Simulation summary

At the HSE06-D3(BJ)//r²SCAN+rVV10 with a ωB97M-V cluster correction level, the etch step (*O)3SiF + CF2(g) → (*O)2SiF-CF2-*O (CF2 inserting into the Si-O back bond) on amorphous SiO2 with 4.1 F per nm² (at a site with one Si that starts bonded to F at 1.56, O at 1.61, O at 1.62 and O at 1.64 Å, whose 1.62 Å bond breaks, 1.45 nm² cell) (remark: r2SCAN+rVV10 missed its lab check on barriers; one patch of a glass that a learned potential made; one site of one small amorphous model; the surface is metastable, as it has a lower form) shows an activation barrier (from the adsorbed state) of 0.88 eV, a transition-state energy (relative to the separated reactants) of 0.61 eV, a reverse barrier of 1.78 eV and an overall barrier (largest rise from any state to a later one) of 0.88 eV.